Relaxed structures from a DFT study of these cases:
- HfCl4 adsorbed on a full inhibitor layer of 1,2-ethanedithiol (bound by ethanedithiol → C2H5S2* + ½ H2; 3.2 per nm²) on bare Ru(0001)
- the reaction [C2H4S2]H* + HfCl4 → [C2H4S2]HfCl3* + HCl at a full inhibitor layer of 1,2-ethanedithiol (bound by ethanedithiol → C2H5S2* + ½ H2; 3.2 per nm²) on bare Ru(0001)
- the reaction HfCl4 → HfCl3* + Cl* at a full inhibitor layer of 1,2-ethanedithiol (bound by ethanedithiol → C2H5S2* + ½ H2; 3.2 per nm²) on bare Ru(0001)
- HfCl4 adsorbed on a full inhibitor layer of 1,2-ethanedithiol (bound by ethanedithiol → C2H5S2* + ½ H2; 3.2 per nm²), less one molecule per cell, on bare Ru(0001)
- the reaction HfCl4 → HfCl3* + Cl* at a full inhibitor layer of 1,2-ethanedithiol (bound by ethanedithiol → C2H5S2* + ½ H2; 3.2 per nm²), less one molecule per cell, on bare Ru(0001)

They can include metastable forms and reference structures, such as a clean host or a free molecule. Learned potentials proposed many of the starting structures, and made any amorphous part.

A slab (C8H20Ru100S8), relaxed in r2SCAN+rVV10 with the first 50 atoms held:
136
Lattice="13.485 0 0 -6.7425 11.6784 0 0 0 25" pbc="T T F"
Ru 0 1.557 6
Ru 2.697 1.557 6
Ru 5.394 1.557 6
Ru 8.091 1.557 6
Ru 10.788 1.557 6
Ru -1.349 3.893 6
Ru 1.348 3.893 6
Ru 4.045 3.893 6
Ru 6.742 3.893 6
Ru 9.439 3.893 6
Ru -2.697 6.229 6
Ru 0 6.229 6
Ru 2.697 6.229 6
Ru 5.394 6.229 6
Ru 8.091 6.229 6
Ru -4.046 8.564 6
Ru -1.349 8.564 6
Ru 1.348 8.564 6
Ru 4.045 8.564 6
Ru 6.742 8.564 6
Ru -5.394 10.9 6
Ru -2.697 10.9 6
Ru 0 10.9 6
Ru 2.697 10.9 6
Ru 5.394 10.9 6
Ru 1.348 0.779 8.126
Ru 4.045 0.779 8.126
Ru 6.742 0.779 8.126
Ru 9.439 0.779 8.126
Ru 12.136 0.779 8.126
Ru 0 3.114 8.126
Ru 2.697 3.114 8.126
Ru 5.394 3.114 8.126
Ru 8.091 3.114 8.126
Ru 10.788 3.114 8.126
Ru -1.349 5.45 8.126
Ru 1.348 5.45 8.126
Ru 4.045 5.45 8.126
Ru 6.742 5.45 8.126
Ru 9.439 5.45 8.126
Ru -2.697 7.786 8.126
Ru 0 7.786 8.126
Ru 2.697 7.786 8.126
Ru 5.394 7.786 8.126
Ru 8.091 7.786 8.126
Ru -4.046 10.121 8.126
Ru -1.349 10.121 8.126
Ru 1.348 10.121 8.126
Ru 4.045 10.121 8.126
Ru 6.742 10.121 8.126
Ru -0.007 1.563 10.249
Ru 2.683 1.565 10.229
Ru 5.394 1.557 10.231
Ru 8.093 1.562 10.247
Ru 10.798 1.553 10.245
Ru -1.341 3.895 10.248
Ru 4.048 3.891 10.249
Ru 9.431 3.899 10.235
Ru 5.39 6.221 10.246
Ru -1.347 8.549 10.229
Ru 1.355 8.563 10.248
Ru 4.036 8.553 10.231
Ru 6.751 8.563 10.231
Ru -2.696 10.898 10.244
Ru 1.339 3.893 10.253
Ru 6.74 3.884 10.256
Ru -2.699 6.23 10.25
Ru 0.014 6.228 10.254
Ru 2.697 6.227 10.257
Ru 8.085 6.23 10.263
Ru -4.047 8.556 10.261
Ru -5.396 10.898 10.258
Ru 0.007 10.894 10.258
Ru 2.697 10.906 10.253
Ru 5.415 10.895 10.25
Ru 1.352 0.799 12.343
Ru 4.055 0.797 12.289
Ru 6.757 0.775 12.33
Ru 9.417 0.82 12.281
Ru 12.114 0.788 12.337
Ru 10.778 3.049 12.332
Ru 0.047 3.133 12.295
Ru 5.382 3.131 12.33
Ru 8.107 3.12 12.269
Ru 2.657 3.158 12.287
Ru -1.326 5.426 12.349
Ru 1.376 5.432 12.31
Ru 9.452 5.438 12.337
Ru 4.009 5.451 12.29
Ru 2.699 7.718 12.29
Ru -2.686 7.804 12.325
Ru 0.042 7.76 12.332
Ru 5.375 7.767 12.306
Ru 8.1 7.77 12.33
Ru -4.034 10.146 12.331
Ru -1.334 10.123 12.296
Ru 4.037 10.118 12.301
Ru 6.725 10.132 12.321
Ru 6.732 5.416 12.371
Ru 1.384 10.145 12.361
S 6.712 8.474 14.047
S 5.369 1.428 14.083
S -1.304 8.484 14.057
S -2.706 5.435 14.233
S 2.809 10.087 14.22
S -4.551 11.467 14.228
S 11.319 1.815 14.308
H 8.895 1.192 14.46
S 6.889 5.196 14.722
H 6.117 4.118 15.005
C 9.79 1.069 15.104
H 10.808 4.377 15.096
H 4.82 6.396 15.083
H 2.89 9.016 15.067
H -5.503 10.962 15.073
H -3.726 7.323 15.288
H -1.807 11.157 15.415
C 4.622 0.519 15.535
H 2.812 1.704 15.541
C 3.122 0.658 15.601
C 5.771 6.362 15.626
C -2.849 6.733 15.563
C 3.167 11.32 15.575
C -1.624 7.601 15.676
C 6.377 7.739 15.728
H -0.72 7.03 15.894
H 4.173 11.082 15.929
H 9.61 1.723 15.963
H 5.679 8.422 16.219
H 7.326 7.737 16.271
H 5.073 0.942 16.437
H -1.766 8.374 16.435
H 2.437 11.114 16.363
H 2.738 0.218 16.525
H -3.04 6.179 16.486
H 5.626 5.936 16.624
